rev-vdW-DF2 run on H(ads) on Mo3Si(110) (Si termination, Cl precoverage 8.9 nm⁻²), slab area 1.35 × 10⁻¹⁴ cm² per cell (remark: this method missed its lab check on clean surfaces) finished: formation energy (against H2(g)) = -0.23 eV, change in adsorption energy from the clean surface (positive if weaker) = -0.14 eV
HISS run on near-interface hydrogen interstitial in HfO2/SiO2/strained Si0.5Ge0.5(001) (lattice-matched in plane to Si), 1.3 Å into the amorphous SiO2 from interface 1, the upper (001) face of Si0.5Ge0.5 against SiO2, bonded to 1 Si at charge +1, bonded to 1 Si at charge -1, Fermi level at the VBM of Si0.5Ge0.5, against H2 molecules (remark: one site in one model; not checked against measurements) finished: formation energy (charge -1) = 0.93 eV
optB88-vdW//rev-vdW-DF2 run on COH adsorbed on Al-terminated Ni2Al3(10-11) (remark: the same calculation in rev-vdW-DF2 missed its lab check) finished: formation energy (against CH4(g), H2O(g) and H2(g)) = 1.44 eV
HSE06 run on As vacancy near the heterointerface of Al0.25Ga0.75As grown pseudomorphically on GaAs(001), 0.7 Å into the GaAs from interface 1, at a site bonded to 4 Ga, Fermi level at the VBM of GaAs, against grey As (remark: one site in one model; the defect moves or rebonds away from this site; not converged with the cell's size; not checked against measurements) finished: formation energy (charge -2) = 5.56 eV, formation energy (charge -3) = 6.29 eV
HISS run on interstitially incorporated O close to where an amorphous Al2O3 film meets bixbyite-phase In2O3(001), 2.7 Å into the amorphous Al2O3 from interface 2, bonded to 1 Al + 1 In + 1 O at charge +2, bonded to 3 Al at charge -2, Fermi level at the VBM of bixbyite In2O3, against O2 molecules (remark: one site in one model; the defect moves or rebonds away from this site; not converged with the cell's size; its depth differs with its charge; not checked against measurements) finished: formation energy (charge -2) = 7.36 eV
HSE06 run on interstitial H near the Ge(001)/Al2O3 interface, 0.3 Å into the Ge from interface 2, the lower (001) face of Ge against Al2O3, bonded to 1 O at charge +1, bonded to 1 O at charge -1, Fermi level at the VBM of Ge, against H2 molecules (remark: one site in one model; the H stays a proton, with its electrons on the stack's own atoms; its depth differs with its charge; not checked against measurements) finished: formation energy (charge -1) = 0.25 eV
rev-vdW-DF2 run on cyclo-CH2CH2CH2CH2CH_ads at the Pt(111) surface (remark: this method missed its lab check) finished: formation energy (against CH4(g) and H2(g)) = 3.10 eV
HISS run on chlorine interstitial (Cl_i) in a-In-Ga-Zn-O with In:Ga:Zn = 5:1:6, at a site where it rests at charge -1 as a chloride ion, with Cl bonded to Zn at 2.42 Å, Ga at 2.63 Å, Zn at 2.79 Å, In at 2.84 Å, Fermi level at the conduction band minimum, against ½Cl2 (remark: a learned potential made the glass; not checked against measurements; one site in one model) finished: formation energy (charge -1) = -1.33 eV
HSE06 run on near-interfacial O_i defect in an a-HfO2/a-Al2O3 stack, 0.9 Å into a-Al2O3 from interface 2, q = +2: 2 O neighbors, q = -2: 2 Al + 2 Hf neighbors, E_F = E_VBM(a-HfO2), O2 molecule reference (remark: one site in one model; the defect moves or rebonds away from this site; not converged with the cell's size; not checked against measurements) finished: formation energy (charge 0) = 1.13 eV, formation energy (charge -2) = 4.45 eV
RPBE//rev-vdW-DF2 run on CH3CH2CHC adsorbed on Al/Cu-terminated θ-CuAl2(101) (remark: the same calculation in rev-vdW-DF2 missed its lab check) finished: formation energy (against CH4(g) and H2(g)) = 4.85 eV
RPBE//rev-vdW-DF2 run on C2H5 adsorbed on Al/Ru-terminated RuAl(110) (remark: the same calculation in rev-vdW-DF2 missed its lab check) finished: formation energy (against CH4(g) and H2(g)) = 1.69 eV
HSE06 run on an O vacancy near the interface of orthorhombic Hf0.5Zr0.5O2(100) on amorphous Al2O3, 2.3 Å into the amorphous Al2O3 from interface 1, at a site bonded to 3 Al, Fermi level at the VBM of orthorhombic Hf0.5Zr0.5O2, against O2 molecules (remark: one site in one model; not checked against measurements) finished: formation energy (charge +1) = 2.94 eV, formation energy (charge 0) = 6.52 eV
HSE06 run on V_C near the interface of Al2O3 on the 4H polytype of SiC, (0001) face, 1.4 Å into the 4H-SiC from interface 1, the Si face, (0001), of 4H-SiC against Al2O3, at a site bonded to 4 Si, Fermi level at the VBM of 4H-SiC, against graphite (remark: one site in one model; the defect moves or rebonds away from this site; not checked against measurements) finished: formation energy (charge +2) = 0.53 eV, formation energy (charge +1) = 2.65 eV
HISS run on near-interfacial O_i defect in an a-Al2O3/a-InGa3Zn2O8 stack, 0.9 Å into the amorphous InGa3Zn2O8 from interface 2, bonded to 1 Al + 1 Ga + 1 O at charge +2, bonded to 1 Ga + 1 In + 1 Zn at charge -2, Fermi level at the VBM of amorphous InGa3Zn2O8, against O2 molecules (remark: one site in one model; the defect moves or rebonds away from this site; not checked against measurements) finished: formation energy (charge +1) = -0.01 eV
HSE06 (relaxed in HSE06) run on interstitial N2 in a-InGaZnO with In:Ga:Zn = 1:1:2, next to a void, where at charge 0 it settles as molecular N2, both N atoms lacking metal bonds, Fermi level at the bottom of the conduction band, N2 gas as the reference state (remark: a learned potential made the glass; not checked against measurements; without dispersion; one site in one model) finished: formation energy (charge 0) = 1.25 eV
optB88-vdW//rev-vdW-DF2 run on CH3C(CH)NH2 adsorbed on Co/Si-terminated CoSi2(110) (remark: the same calculation in rev-vdW-DF2 missed its lab check) finished: formation energy (against CH4(g), NH3(g) and H2(g)) = 2.00 eV
optB88-vdW//rev-vdW-DF2 run on SiHI2 adsorbate on the Si-terminated (011) surface of PtSi (axis setting b < a < c) precovered with 17.7 Pt atoms per nm², slab area 1.58 × 10⁻¹⁴ cm² per cell (remark: the same calculation in rev-vdW-DF2 missed its lab check on clean surfaces; a pose with a barely broken bond is lower; an adsorbed state may be short-lived) finished: formation energy (against HI(g), SiH4(g) and H2(g)) = -3.44 eV, change in adsorption energy from the clean surface (positive if weaker) = -0.72 eV
rev-vdW-DF2 run on CH adsorbed on (110)-oriented, Al/Co-terminated CoAl after predeposition of 14.3 Al atoms per nm², slab area 0.91 × 10⁻¹⁴ cm² per cell (remark: this method missed its lab check on clean surfaces; the surface itself rearranges) finished: formation energy (against CH4(g) and H2(g)) = 0.81 eV, change in adsorption energy from the clean surface (positive if weaker) = -0.07 eV
RPBE//rev-vdW-DF2 run on CHCHCHCC adsorbed on the Ir(100) surface (remark: the same calculation in rev-vdW-DF2 missed its lab check) finished: formation energy (against CH4(g) and H2(g)) = 5.85 eV
r2SCAN+rVV10//rev-vdW-DF2 run on Ti(CH3)Cp adsorbed on Si/Ti-terminated Ti5Si3(0001) (remark: the same calculation in rev-vdW-DF2 missed its lab check; run without spin, with rev-vdW-DF2's change with spin added; the program warned about an electronic state) finished: formation energy (against Ti(s), CH4(g) and H2(g)) = 3.83 eV
RPBE//rev-vdW-DF2 run on CH3CHOH adsorbed on Ru(0001) already carrying 2.9 PF3 adsorbates per square nanometre, slab area 1.02 × 10⁻¹⁴ cm² per cell (remark: the same calculation in rev-vdW-DF2 missed its lab check on clean surfaces) finished: formation energy (against CH4(g), H2O(g) and H2(g)) = 2.52 eV, change in adsorption energy from the clean surface (positive if weaker) = 0.05 eV
r2SCAN+rVV10//rev-vdW-DF2 run on tmm adsorbed on Al-terminated NiAl(100), tmm: trimethylenemethane (remark: the same calculation in rev-vdW-DF2 missed its lab check) finished: formation energy (against CH4(g) and H2(g)) = 2.00 eV
rev-vdW-DF2 run on H adatom on Ni/Si-terminated NiSi(111) with 8.6 CO per nm² preadsorbed, slab area 1.16 × 10⁻¹⁴ cm² per cell (remark: this method missed its lab check on clean surfaces; the surface itself rearranges) finished: formation energy (against H2(g)) = -0.38 eV, change in adsorption energy from the clean surface (positive if weaker) = 0.22 eV
HISS run on Si vacancy near the HfO2/Si(001) interface, 0.3 Å into the Si from interface 2, the lower (001) face of Si against HfO2, at a site bonded to 2 O + 2 Si, Fermi level at the VBM of Si, against Si (remark: one site in one model; the defect moves or rebonds away from this site; includes a wider rearrangement of the stack; not checked against measurements) finished: formation energy (charge +1) = 2.22 eV
RPBE//rev-vdW-DF2 run on AlH(CH3) adsorbed on the Al-terminated Al3Ti(110) surface pre-covered by 17.9 Ti nm⁻², slab area 1.4 × 10⁻¹⁴ cm² per cell (remark: the same calculation in rev-vdW-DF2 missed its lab check on clean surfaces; the program warned about an electronic state) finished: formation energy (against Al(s) and CH4(g)) = -1.65 eV, change in adsorption energy from the clean surface (positive if weaker) = -1.81 eV
r2SCAN run on C vacancy near the interface of SiO2 on the polar faces of 4H-SiC (model 3), 3.2 Å into the 4H-SiC from interface 2, the C face, (000-1), of 4H-SiC against SiO2, at a site bonded to 4 Si, Fermi level at the VBM of 4H-SiC, against graphite (remark: one site in one model; includes a wider rearrangement of the stack; involves a charge that breaks a bond of the interface's own; not checked against measurements) finished: formation energy (charge 0) = 4.32 eV
rev-vdW-DF2 run on CH3C(O)CC(CH3)O* on Al/Rh-terminated RhAl(110) precovered with 5.9 O*/nm², slab area 1.01 × 10⁻¹⁴ cm² per cell (remark: this method missed its lab check on clean surfaces; the surface itself rearranges) finished: formation energy (against CH4(g), H2O(g) and H2(g)) = 4.42 eV, change in adsorption energy from the clean surface (positive if weaker) = 0.09 eV
HSE06 run on Si vacancy near the Al2O3/Si(001) interface, 4.6 Å into the Si from interface 2, the lower (001) face of Si against Al2O3, at a site bonded to 4 Si, Fermi level at the VBM of Si, against Si (remark: one site in one model; a nearby site is lower; a lower state of another sort isn't counted; not checked against measurements) finished: formation energy (charge -1) = 4.47 eV
HSE06 run on interstitial O in a-InGaZnO4 at a reduced density of 5.53 g/cm³, where the defect of charge 0 is a peroxide species, first O coordinated to Ga at 1.87 Å and Zn at 1.95 Å, second to Zn at 1.96 and 2.19 Å, E_F at the bottom of the conduction band, with respect to 1/2 O2 (remark: a learned potential made the glass; not checked against measurements, and a related check on crystals missed; one site in one model) finished: formation energy (charge -2) = -2.00 eV
HSE06 run on near-interfacial O_i defect in an a-HfO2/a-InGaZn4O7 stack, located 2.4 Å inside the amorphous HfO2 layer from interface 1, coordinated by 3 Hf + 1 O at charge +2 and by 4 Hf at charge -2, Fermi level set to the amorphous InGaZn4O7 VBM, chemical potential from the O2 molecule (remark: one site in one model; includes a wider rearrangement of the stack; the defect moves or rebonds away from this site; not converged with the cell's size; not checked against measurements) finished: formation energy (charge -1) = 3.56 eV, formation energy (charge -2) = 4.87 eV
HISS run on N_O defect near the Al2SiO5-on-GaN(0001) interface, 0.8 Å into the amorphous Al2SiO5 from interface 1, the Ga face, (0001), of GaN against Al2SiO5, at a site bonded to 2 Al + 1 Ga, Fermi level at the VBM of GaN, against N2 molecules and O2 molecules (remark: one site in one model; not converged with the cell's size; not checked against measurements) finished: formation energy (charge +3) = 1.81 eV, formation energy (charge +2) = 1.90 eV, formation energy (charge +1) = 4.13 eV
HSE06 (relaxed in HSE06) run on interstitial chlorine in amorphous gallium zinc oxide (Ga:Zn = 1:2), for E_F at the CB minimum and ½Cl2 as the reservoir, at the position where Cl settles at charge -1 as chloride, with bond distances to Zn of 2.35, 2.42 and 2.55 Å (remark: a learned potential made the glass; not checked against measurements; one site in one model) finished: formation energy (charge -1) = -1.78 eV